The (11-20) surface of VZrCN (R-3m) (7.7 Å film) was studied in DFT-LDA, where its density of states within about 0.2 eV of the Fermi level equals 0.550 states/eV per atom. Within DFT (PBEsol), the (100) surface of CaRuCoSi2 (I-4m2) (12.0 Å film) is found to have a density of states within about 0.2 eV of the Fermi level of 0.625 states/eV per atom. The (110) face of cubic CoMn<sub>2</sub>Sb (F-43m) (t<sub>film</sub> = 6.3 Å) was studied in HSE03, where its density of states within about 0.2 eV of the Fermi level equals 0.245 states/eV per atom, its spin polarisation near the Fermi level equals 16.63 % and its largest spin moment on one atom equals 4.210 μB. The (11-20) face of rhombohedral Hf<sub>2</sub>Mg<sub>3</sub> (R-3m) (t<sub>film</sub> = 7.9 Å) was studied in DFT-LDA (remark: doubtful), where its density of states within about 0.2 eV of the Fermi level equals 0.909 states/eV per atom. The (100) face of orthorhombic Co<sub>3</sub>W (Pmmn) (t<sub>film</sub> = 4.0 Å) was studied in DFT (r2SCAN), where its density of states within about 0.2 eV of the Fermi level equals 0.845 states/eV per atom, its spin polarisation near the Fermi level equals -21.03 % and its largest spin moment on one atom equals 1.378 μB. orthorhombic SnZnCo (Ama2) was studied in r2SCAN+rVV10, where its density of states within about 0.2 eV of the Fermi level equals 0.518 states/eV per atom. The (0001) face of rhombohedral In<sub>2</sub>Au<sub>2</sub>Ni<sub>3</sub> (R-3m) (t<sub>film</sub> = 20.0 Å) was studied in DFT (r2SCAN), where its density of states within about 0.2 eV of the Fermi level equals 0.523 states/eV per atom. Within DFT (PBEsol), ZrNi2Sn (P63/mmc) is found to have a density of states within about 0.2 eV of the Fermi level of 0.680 states/eV per atom. The (100) face of tetragonal Ti<sub>4</sub>N<sub>5</sub> (I4/m) (t<sub>film</sub> = 9.9 Å) was studied in optB88-vdW, where its density of states within about 0.2 eV of the Fermi level equals 0.195 states/eV per atom. The (010) face of orthorhombic Zr<sub>3</sub>B<sub>4</sub> (Immm) (t<sub>film</sub> = 8.8 Å) was studied in DFT (PBEsol), where its density of states within about 0.2 eV of the Fermi level equals 0.498 states/eV per atom. The (11-20) face of trigonal Sc<sub>3</sub>GeS<sub>2</sub> (P-3m1) (t<sub>film</sub> = 5.6 Å) was studied in HSE12+SOC, where its density of states within about 0.2 eV of the Fermi level equals 0.303 states/eV per atom. A (100) film of HfTi2O (about 9 Å thick (on the ordered crystal's own axes), with Mo for the outermost Ti) was studied in DFT (r2SCAN), where its density of states within about 0.2 eV of the Fermi level equals 0.640 states/eV per atom. Within DFT (r2SCAN), the (001) face of cubic NiSbTe (P2<sub>1</sub>3) (t<sub>film</sub> = 9.4 Å) is found to have a density of states within about 0.2 eV of the Fermi level of 0.459 states/eV per atom. Within DFT (r2SCAN), the (100) face of tetragonal In<sub>5</sub>Ir (I4/mcm) (t<sub>film</sub> = 10.6 Å) is found to have a density of states within about 0.2 eV of the Fermi level of 0.465 states/eV per atom. A (11-20) film of ScMoC2 (about 8 Å thick (on the ordered crystal's own axes), with Y for the outermost Sc) was studied in DFT (r2SCAN), where its density of states within about 0.2 eV of the Fermi level equals 0.299 states/eV per atom, its spin polarisation near the Fermi level equals 24.46 % and its largest spin moment on one atom equals 0.513 μB. A (110) film of Y3ScIn4 (about 10 Å thick) was studied in hybrid DFT (HSE06), where its density of states within about 0.2 eV of the Fermi level equals 0.560 states/eV per atom. Within hybrid DFT (HSE06), a (110) slab of MnTa (ca. 13 Å thick, outermost manganese exchanged for iron) is found to have a density of states within about 0.2 eV of the Fermi level of 0.351 states/eV per atom. A (001) slab of Ti<sub>4</sub>CSb<sub>2</sub> (about 14 Å thick, orientation given in the ordered crystal's axes, with hafnium in place of the outermost titanium) was studied in hybrid DFT (HSE06), where its density of states within about 0.2 eV of the Fermi level equals 0.417 states/eV per atom. The (11-20) face of rhombohedral ZnNiCaSr (R3m) (t<sub>film</sub> = 4.2 Å) was studied in r2SCAN+rVV10, where its density of states within about 0.2 eV of the Fermi level equals 0.423 states/eV per atom. A (101) film of ScAgAs2 (about 11 Å thick (on the ordered crystal's own axes)) was studied in DFT (r2SCAN), where its density of states within about 0.2 eV of the Fermi level equals 0.409 states/eV per atom. HfRhNiSn (F-43m) was studied in DFT (r2SCAN), where its density of states within about 0.2 eV of the Fermi level equals 0.629 states/eV per atom and its mean Fermi velocity equals 3.552 10⁵ m/s. The (111) face of cubic Zn<sub>2</sub>Ni<sub>6</sub>N (Fm-3m) (t<sub>film</sub> = 4.2 Å) was studied in r2SCAN+rVV10, where its density of states within about 0.2 eV of the Fermi level equals 0.886 states/eV per atom. Within DFT (PBEsol), monoclinic WSb<sub>2</sub>S (C2/m) is found to have a density of states within about 0.2 eV of the Fermi level of 0.157 states/eV per atom. tetragonal Ru<sub>3</sub>NbGe<sub>2</sub> (P4/mmm) was studied in TASK, where its density of states within about 0.2 eV of the Fermi level equals 0.547 states/eV per atom.